Q: What does PET-MAD-S 1.6+D3(BJ) (machine-learned potential) give for PbNaSb in P6<sub>3</sub>mc?
A: The cell volume per atom is 31.1 Å³ per atom.

Q: What does vdW-DF2 give for Sc<sub>4</sub>SnSe<sub>7</sub> in P-3m1?
A: The electron effective mass is 3.35 m_0.